InGaZnO4 (amorphous, low density, 5.53 g/cm³), Ga atom (bonded to 5 O; 3.76 Å from the defect) at interstitial H (charge -1; as H on metal; nearest metals Zn at 1.6 Å, Zn at 1.7 Å, In at 3.2 Å, In at 3.4 Å and Zn at 3.4 Å); DFT (r2SCAN) (remark: such values missed their lab check; a learned potential made the glass; usually not the lowest form at this charge); C_Q (e²qQ/h) of ⁷¹Ga -16.3 MHz; electric field gradient asymmetry parameter 0.40
amorphous oxide with a metal composition of In:Ga:Zn = 5:1:6, O atom (bonded to 1 In and 3 Zn; 3.02 Å from the defect) at an O vacancy holding one H (charge -1; as H on metal; the missing O was bonded to 4 In; nearest metals In at 1.7 Å, In at 2.2 Å, In at 2.3 Å, In at 2.6 Å and In at 3.7 Å); LAK on r2SCAN geometries (remark: such values missed their lab check; a learned potential made the glass; it may ionize in a larger cell; metals trap two of the electrons, and in HSE06 such forms are almost never as stable as charge +1; the sign means little, as η is near 1); ¹⁷O quadrupolar coupling constant C_Q -1.28 MHz
Ru(0001) with 1.0 Br per nm² on its terrace, etch step *Ru + *Br → RuBr(g) (the Ru is an adatom, and takes Br from the terrace), 1.01 nm² cell; RPBE//r2SCAN+rVV10 (remark: not checked against measurements); reaction energy to the adsorbed product in its most stable configuration found -0.16 eV
gaseous ZrCl3(NSi2H6), name: trichloro(disilylamido)zirconium; binary-encounter-Bethe (BEB) theory on Hartree-Fock orbitals with an ωB97M-V threshold (remark: not checked against measurements; Hartree-Fock's electronic state may differ from DFT's); 100 eV total electron ionisation (EI) cross-section 20.9 Å²; 200 eV total electron ionisation (EI) cross-section 16.2 Å²; 500 eV total electron ionisation (EI) cross-section 9.35 Å²; 1000 eV total electron ionisation (EI) cross-section 5.62 Å²
Zn migration along the Σ5 (210)[001] symmetric tilt grain boundary in fcc Cu; DFT (PBEsol) (remark: the same calculation in r2SCAN missed its lab check; may depend on the cell's width); total activation energy for diffusion along [001] 0.83 eV; change in diffusion activation energy from bulk to boundary (direction of lowest activation energy) -1.18 eV; Qgb,min − Q_bulk + E_seg -1.35 eV
2H-MoS2 (P63/mmc), C on S's site next to a vacancy of S, 2H polytype, at the measured lattice, charge -2, C3v symmetry, local vibrational mode: the highest of 2, 2-fold degenerate; hybrid DFT (HSE06); vibrational frequency in the harmonic approximation 701 1/cm
a-Si3N4 slab terminated by NH2 (4.3 nm⁻²) and NH (4.3 nm⁻²), reaction N-H* + SiMe3(NHSiMe3) → N-SiMe3* + SiMe3(NH2) (SiMe3(NHSiMe3) = hexamethyldisilazane), lateral cell area: 1.16 nm²; ωB97M-V//r2SCAN+rVV10 (remark: not checked against measurements; its edge-sharing tetrahedra may be unusually reactive; one patch of a glass that a learned potential made; the slab has a lower form); reaction energy to the adsorbed products, relative to the separated reactants -1.09 eV; reaction energy including product desorption, relative to the separated reactants -0.25 eV; by-product desorption energy 0.84 eV
a free-standing (101) film of 8 cation layers cut from polar orthorhombic (Pca21) HfO2, polar axis c, at +3% biaxial strain, bare; PBEsol on r2SCAN+rVV10 geometries (remark: not checked against measurements); relative energy of the identically strained bulk counterpart (unstrained monoclinic P21/c bulk taken as zero) 124.1 meV per cation
quartz (SiO2) (P3221), As(Si)-O(i) associate, defect charge of +1; DFT (r2SCAN) (remark: such values missed their lab check; the frozen core may make Si's shifts 10 to 20% too large); initial-state shift in Si 2p core-electron binding energy (ΔCEBE) from its perfect-crystal value, for a single atom 3.0 Å from the defect center 0.94 eV; initial-state shift in Si 2p core-electron binding energy (ΔCEBE) from its perfect-crystal value, for a single atom 3.2 Å from the defect center 1.19 eV; initial-state shift in Si 2p core-electron binding energy (ΔCEBE) from its perfect-crystal value, for a single atom 3.3 Å from the defect center 1.27 eV; initial-state shift in Si 2p core-electron binding energy (ΔCEBE) from its perfect-crystal value, for a single atom 3.5 Å from the defect center 1.28 eV
α-Al2O3 (R-3c), Ba on Al's site; hybrid DFT (HSE06); distance between Ba and its nearest neighbor O in the +2 charge state 2.24 Å; off-center displacement of Ba (charge state +2) 0.56 Å; distance between Ba and its nearest neighbor O in the +1 charge state 2.17 Å; off-center displacement of Ba (charge state +1) 0.57 Å; distance between Ba and its nearest neighbor O in the 0 charge state 2.16 Å; off-center displacement of Ba (charge state 0) 0.59 Å
solid Al2(C8H5F3NO)2(OtBu)4 (C8H5F3NO has SMILES [O-]C(=Cc1ccccn1)C(F)(F)F), molecular solid crystallizing in P21/c, primitive cell containing 4 formula units; rev-vdW-DF2 (remark: this method missed its lab check on differences between like compounds; this functional's sublimation energies depend on the pseudopotentials); ΔE_sub (static, no vibrations) 166.2 kJ mol⁻¹; heat of sublimation at 298 K (approximated as static energy − 2RT) 161.2 kJ mol⁻¹; negative of the intermolecular contribution to the lattice energy (−U_inter) 173.5 kJ mol⁻¹; energy of the gas-phase optimised molecule relative to the isolated molecule in its crystal conformation -7.3 kJ mol⁻¹
gas-phase reaction Al(C2H5)2F → Al(C2H5)2 + F; r2SCAN+rVV10//PBE0-D3(BJ) (remark: not checked against measurements); 298 K enthalpy of reaction 660.6 kJ mol⁻¹
gaseous AlS, name: aluminium monosulfide; ωB97M-V//ωB97X-D3(BJ); cation relaxation energy (E_relaxed − E_neutral geometry) -0.20 eV; change in anion energy upon geometry optimization from the neutral structure -0.05 eV
hexagonal ZnO (P63mc) with H substituting for 2.78% of the O atoms (1.2×10²¹ cm⁻³), ordered doping, neutral 3m-symmetry centers, lattice parameters constrained to undoped r2SCAN values, excluding spin-orbit coupling; HSE06 on r2SCAN geometries (remark: this method missed its lab check; another form is close in energy, and other methods may prefer it); increase in the optical gap ΔEg,opt (undoped host, rigid bands, equal electron density) 1.320 eV; optical effective mass for the same electron doping modeled by a rigid Fermi-level shift in the undoped host 0.447 m₀; bare plasma frequency ωp of the pristine host under rigid-band n-type doping to the same carrier density 1.90 eV
gaseous GeH2(PH3), name: dihydrido(phosphine)germanium; binary-encounter-Bethe (BEB) theory on Hartree-Fock orbitals with an ωB97M-V threshold (remark: not checked against measurements); 10 eV total electron ionisation (EI) cross-section 0.623 Å²; 12 eV total electron ionisation (EI) cross-section 1.45 Å²; 15 eV total electron ionisation (EI) cross-section 3.03 Å²; 20 eV total electron ionisation (EI) cross-section 5.37 Å²; 30 eV total electron ionisation (EI) cross-section 8.24 Å²; 50 eV total electron ionisation (EI) cross-section 9.80 Å²
amorphous In-Ga-Zn oxide (In:Ga:Zn = 1:2:1), random atom, defect-free; r2SCAN ΔSCF (remark: not checked against measurements; a learned potential made the glass); XPS binding-energy shift of In 3d from the indium average in the defect-free film (highest value among 8 sites) 0.59 eV; 1σ spread of the In 3d core-level binding-energy shift over 8 sites 0.36 eV; average In 3d chemical shift for indium bonded to 5 O (5 sites, relative to the mean indium binding energy in the defect-free film) 0.24 eV; average In 3d chemical shift for indium bonded to 6 O (3 sites, relative to the mean indium binding energy in the defect-free film) -0.26 eV; O 1s ⟨ΔEb⟩ over 32 sites (zero at the mean O binding energy of the film without defects) 0.06 eV; Eb(O 1s, lowest of 32 sites) − Eb(O 1s, defect-free film mean) -0.84 eV
bixbyite In2O3 (Ia-3), Al(In)-N(O) associate, most favourable atomic arrangement for each defect charge; hybrid DFT (HSE06) (remark: a charge isn't stable at this strain; not checked against measurements); ΔE^f (q = +1, EF = Ev, hydrostatic, ΔV/V0 = +1.5%) 133 meV; strain-induced change in formation energy of the defect in charge state +1 with the Fermi level at the valence band maximum, most favourable orientation, (001) biaxial strain of +2% 110 meV
Cl-terminated Si(001)-(2×1) with one subsurface Ge atom directly below the reaction site, reaction SiH4(g) + Cl* → H* + SiH3Cl(g) (exchange with a surface group; the two bonds swap partners) at a surface Si atom, 2.36 nm² slab cell; transition-state theory on HSE06-D3(BJ)//r2SCAN+rVV10 (remark: not checked against measurements); log10 of the gas-surface reaction rate in s⁻¹ per free site at a reactant gas pressure of 1 Torr and 400 °C -7.9; log10 of the gas-surface reaction rate in s⁻¹ per free site at a reactant gas pressure of 1 Torr and 600 °C -5.3; log10 of the gas-surface reaction rate in s⁻¹ per free site at a reactant gas pressure of 1 Torr and 800 °C -3.7; log10 of the gas-surface reaction rate in s⁻¹ per free site at a reactant gas pressure of 1 Torr and 1000 °C -2.5
amorphous In-Ga-Zn oxide (In:Ga:Zn = 5:1:3), O atom (bonded to 3 In and 1 Zn; 3.35 Å from the defect) at interstitial H (charge +1; as a hydroxyl; nearest metals In at 2.6 Å, Zn at 2.6 Å, In at 2.6 Å, In at 2.6 Å and In at 2.7 Å); LAK on r2SCAN geometries (remark: such values missed their lab check; a learned potential made the glass; the sign means little, as η is near 1); ¹⁷O quadrupolar coupling constant C_Q -1.34 MHz
a-ZrO2/a-Al2O3 interface with a nearby oxygen vacancy, mixed Al/Zr coordination (1 Al, 2 Zr), 0.1 Å inside a-Al2O3 from interface 1; hybrid DFT (HSE06) (remark: one site in one model; a nearby site is lower; a lower state of another sort isn't counted; this method missed its lab check); defect effective U parameter centered on charge state -1 0.70 eV
2H-WSe2, N(Se)-O(Se) associate, 2H polytype, experimental lattice constants, charge state -1; DFT (r2SCAN); ⟨q_Bader⟩ over 3 W atoms at 1.7 Å from the defect centre 1.46 e; ⟨q_Bader⟩ over 12 Se atoms at 3.6 Å from the defect centre -0.57 e
fluorinated m-ZrO2(-111) with 18.0 F/nm², reaction Zr* + 4 F* + 2 Zn(C2H5)2(g) → Zr vacancy + ZrF2(C2H5)2(g) + 2 ZnF(C2H5)(g) at a top Zr atom (originally bonded to already come out onto the surface, 6.4 Å from its site, and has 6 F), for a reconstructed variant of the surface, lateral cell area 1.33 nm²; HSE06-D3(BJ)//r2SCAN+rVV10 (remark: r2SCAN+rVV10 missed its lab check on which materials etch; the surface has many rebuilt forms, and lower ones may exist; the surface is metastable, as it has a lower form); net reaction energy per atom removed 4.81 eV
splitting of CHCHCHCHC* into CHCHCHC* + CH* on the mixed aluminum/rhodium-terminated RhAl(110) surface; harmonic transition-state theory on r2SCAN+rVV10//rev-vdW-DF2 (remark: the same calculation in rev-vdW-DF2 missed its lab check on barriers); base-10 logarithm of the forward reaction rate constant in s⁻¹ at 200 °C -3.4; base-10 logarithm of the forward reaction rate constant in s⁻¹ at 300 °C -0.6; base-10 logarithm of the forward reaction rate constant in s⁻¹ at 400 °C 1.4; log10(k_rev/s⁻¹) at 300 °C, per site at unit coverages 4.2
bare (110) face of molybdenum, bis(ethylbenzene)molybdenum adsorbed on a full inhibitor layer of pyridine (bound by pyridine → C5H4N* + ½ H2; 4.6 per nm²), less one molecule per cell,, lateral cell area: 1.54 nm²; r2SCAN+rVV10 (remark: not checked against measurements; a structure isn't fully relaxed); adsorption energy for molecular (undissociated) adsorption, negative if favorable -0.71 eV